Calculated properties

With r2SCAN + spin-orbit coupling, we obtain for Fe1 Rh1 Sb2 Ti2 (R3m) a mL(Fe) with spins along the c direction of 0.056 Bohr magnetons and a m_orb(Fe) for M ∥ a of 0.053 Bohr magnetons. With r2SCAN meta-GGA, we obtain for amorphous Ti0.7Ba0.3O1.7 on 4H-SiC (remark: a learned potential made the glass) a density of the dielectric of 3.850 g/cm^3 and an insulator's high-frequency relative permittivity ε∞ of 3.758. With G0W0 from r2SCAN, we obtain for Ag2 I4 Mo1 O14 (C2/c) (on the r2SCAN structure) a calculated minimum direct band gap of 4.13 eV. Calculations on rock-salt LuN with HSE06 + spin-orbit coupling yield an intrinsic carrier concentration ni at T = 600 K of 1.8e+16 cm^-3 and an intrinsic carrier concentration ni at T = 900 K of 4.7e+17 cm^-3. Calculations on mobile electrons in La2 O7 Si2 (P2₁/c) with HSE06 + spin-orbit coupling yield a peak τ-scaled power factor σS²/τ at 900 K under the constraint abs(S) ≥ 100 μV K⁻¹ of 15 ×10¹⁰ W/(m K² s). With r2SCAN meta-GGA, we obtain for the 197Au Mössbauer spectrum of LaRhAu2 (C2/c) an Au Mössbauer ΔEQ of -2.92 mm/s, a Vzz(Au) of -26.9 ×10²¹ V/m² and an electric field gradient asymmetry η at the gold nucleus of 0.38. Calculations on La5PdAu2 (Pbam) with r2SCAN meta-GGA yield a Vzz(Au) of -29.1 ×10²¹ V/m² and an electric field gradient asymmetry η at the gold nucleus of 0.55. Calculations on osmium-189 Mössbauer spectra of Cm₃Os₂O₁₀ (P1̄) with r2SCAN meta-GGA yield an e²qQ for Os of 11.47 mm/s, a Vzz(Os) of 16.1 ×10²¹ V/m² and an electric field gradient asymmetry η at the osmium nucleus of 1. With G0W0 from r2SCAN, we obtain for Cs1 O3 V1 (Pbcm) (on the r2SCAN structure) a calculated minimum direct band gap of 5.48 eV. Calculations on NiSnSbO6 (C2/c) with r2SCAN+U shifted to the HSE06 gap yield a coefficient of direct absorption for 589 nm light of 42 per μm. Calculations on oxygen at the nitrogen position in Ba4 N4 Ti1 (P1̄) (site 2i at 0.46 0.18 0.13, in equilibrium with the phases into which the crystal would decompose) with r2SCAN with HSE06 band edges (remark: further charges may be stable) yield an E_form at the VBM (q = +1) of -0.57 eV. With r2SCAN meta-GGA, we obtain for kesterite-type Ag₂ZnGeS₄ a polaronic hole mass of 1.0 mₑ. Calculations on Ca1 Y2 Zn1 (P4/mmm) with r2SCAN meta-GGA yield a Vzz(Zn) of 1.46 ×10²¹ V/m², an electric field gradient asymmetry η at the zinc nucleus of 0.00, a magnitude of CQ(Zn) of 4.30 MHz and a Zn NQR frequency ν_NQR (highest line) of 1.29 MHz. With r2SCAN meta-GGA, we obtain for Au1 Pb1 Sm1 (P6₃/mmc) a Vzz(Au) of 17.2 ×10²¹ V/m², an electric field gradient asymmetry η at the gold nucleus of 0.00, a magnitude of CQ(Au) of 228 MHz and an Au NQR frequency ν_NQR (highest line) of 114 MHz. With r2SCAN meta-GGA, we obtain for gold-197 Mössbauer spectra of Au4 La3 Si4 (Immm) an Au Mössbauer ΔEQ of -1.44 mm/s, a Vzz(Au) of -12.6 ×10²¹ V/m² and an electric field gradient asymmetry η at the gold nucleus of 0.71. Calculations on Be1 Cl4 In2 (I4̄2m) with r2SCAN+rVV10 shifted to the HSE06 gap yield an E_onset (direct absorption, α = 10/μm) of 1.18 eV and a coefficient of direct absorption for 589 nm light of 19 per μm. With r2SCAN + spin-orbit coupling, we obtain for C14 NbCo₂ (P6₃/mmc) a mL(Nb) with spins along the c direction of 0.017 Bohr magnetons and a m_orb(Nb) for M ∥ a of 0.006 Bohr magnetons. Calculations on mobile electrons in Cd2 P2 Sr1 (P3̄m1) with HSE06 + spin-orbit coupling yield a peak τ-scaled power factor σS²/τ at 300 K under the constraint abs(S) ≥ 100 μV K⁻¹ of 1.6 ×10¹⁰ W/(m K² s) and a peak τ-scaled power factor σS²/τ at 600 K under the constraint abs(S) ≥ 100 μV K⁻¹ of 32 ×10¹⁰ W/(m K² s). Calculations on V on Zn's site in BiZn2VO6 (P-1) (site 2i at 0.28 0.39 0.67) with r2SCAN with HSE06 band edges yield an Ec − ε(0/−) of 0.61 eV. With r2SCAN + spin-orbit coupling, we obtain for Fe6CoRh (P4/mmm) a mL(Rh) with spins along the c direction of 0.058 Bohr magnetons and a m_orb(Rh) for M ∥ a of 0.057 Bohr magnetons. With r2SCAN meta-GGA, we obtain for SrPdAs (P-6m2) a visible light transmittance of a 10 nm film of 44 %. Calculations on an In2Se3-tet/SiH heterobilayer with r2SCAN+rVV10 with HSE06 band edges (remark: this method failed a lab check: barrier for holes) yield a valence band step from In₂Se₃-tet to SiH of -0.070 eV. Calculations on Hf2Pt9Sb (P4/mmm) with r2SCAN meta-GGA yield a Vzz(Hf) of -1.49 ×10²¹ V/m², a magnitude of CQ(Hf) of 121 MHz and a Hf NQR frequency ν_NQR (highest line) of 26.0 MHz. With r2SCAN meta-GGA, we obtain for Fe2 S4 Si1 (Pnma) a Néel temperature of 121 K, a mean-field estimate of the ordering temperature of 219 K, an energy width of the spin-wave spectrum of 45 meV and a speed of the fastest magnons of 6.9 km/s. When it is measured, the Néel temperature is 126 K (olivine). With r2SCAN meta-GGA, we obtain for Au1 Ba1 Zn1 (P6̄m2) a Vzz(Au) of 27.3 ×10²¹ V/m² and an electric field gradient asymmetry η at the gold nucleus of 0.00. Calculations on R3m NiS(10-11) on C2/c Nb2O5(100) with r2SCAN+rVV10 yield an interface dipole potential of 0.09 eV. Calculations on diamond(001) contacted by TaN with r2SCAN meta-GGA yield an interface energy per unit area of 3.67 J m-2. With r2SCAN meta-GGA, we obtain for YAuGa4 (Cmcm) a Vzz(Au) of 4.06 ×10²¹ V/m², an electric field gradient asymmetry η at the gold nucleus of 0.57, a magnitude of CQ(Au) of 53.7 MHz and an Au NQR frequency ν_NQR (highest line) of 28.3 MHz. Calculations on Pm-3m Ba3SnO(110) on P3221 SiO2(10-10) with r2SCAN+rVV10 with HSE06 band edges (remark: this method failed a lab check: a barrier's change between two metals on one substrate) yield an electron barrier height of 2.51 eV and a hole barrier height of 5.35 eV. Calculations on Cr2 Mo1 Si6 (C222) with HSE06 + spin-orbit coupling yield a Seebeck tensor component Saa at 600 K without doping of -159 μV K⁻¹, a Seebeck tensor component Saa at 900 K without doping of -93 μV K⁻¹, an undoped thermopower at 600 K with ∇T along b of -114 μV K⁻¹, an undoped thermopower at 900 K with ∇T along b of -4 μV K⁻¹, a Seebeck coefficient along c at zero doping and T = 600 K of 685 μV K⁻¹ and a Seebeck coefficient along c at zero doping and T = 900 K of 588 μV K⁻¹. Calculations on Au1 Fe1 I5 K1 (C2/c) with r2SCAN + spin-orbit coupling yield an orbital contribution to the Fe magnetic moment with spins oriented along [−0.45 0 1] of 0.104 Bohr magnetons. Calculations on CuNiSeS (R3m) with r2SCAN + spin-orbit coupling yield a MCA constant of 0.34 MJ/m³ and a magnetic anisotropy ΔE of 0.15 meV per magnetic atom.